DFT results

MACE-MPA-0 (machine-learned potential) gives Hf₃V₂Al₃ in P6₃/mcm, #193 a bulk modulus of 127 GPa.
RPBE gives Cd2Zn2S3Se in P3m1 a bulk modulus of 50 GPa.
PET-OMAD-S (machine-learned potential) predicts that Sn3Ge3N8 in R3 has a bulk modulus of 129 GPa.
EAM (force field) predicts that Fe₆CoPt in P4/mmm, #123 has a bulk modulus of 210 GPa.
MACE-MPA-0 (machine-learned potential) gives InGa₃AlAs₅ in C2, #5 (C2 ordered phase, 50% dissimilar pairs) a bulk modulus of 61 GPa.
MACE-MPA-0 (machine-learned potential) predicts that LuSiGeNbO₈ in I-4m2, #119 has a bulk modulus of 201 GPa.
PBE+D3(BJ) predicts that InGaSe₂ in R3m, #160 has a bulk modulus of 29 GPa.
PET-MAD-S 1.6+D3(BJ) (machine-learned potential) gives Mg₂SnGeN₄ in Pc, #7 a bulk modulus of 142 GPa.
LDA gives YScAlN3 in P3m1 a bulk modulus of 215 GPa.
PET-OMat-S (machine-learned potential) predicts that HfTaNb₂N₄ in P3m1, #156 (P3m1 ordered phase, 10% dissimilar pairs) has a bulk modulus of 314 GPa.
rigid-ion Morse (force field) gives BaCaZr₂O₆ in Pmm2, #25 a bulk modulus of 170 GPa.
PET-MAD-S 1.6 (machine-learned potential) predicts that Ti2VCN2 in C2 (C2 order) has a bulk modulus of 263 GPa.
MACE-MPA-0 (machine-learned potential) gives MgZn₄O₅ in R3m, #160 a bulk modulus of 127 GPa.
GFN1-xTB (tight binding) predicts that Ga₄AlP₅ in I-4, #82 has a bulk modulus of 69 GPa.
PET-OMat-S (machine-learned potential) predicts that Be3CoO4 in I-42m has a bulk modulus of 173 GPa.
PET-OMat-S (machine-learned potential) gives TiPtSi₂ in Pmma, #51 (remark: doubtful: it relaxed to a cell whose proportions differ from the given one's by over 8%) a bulk modulus of 153 GPa.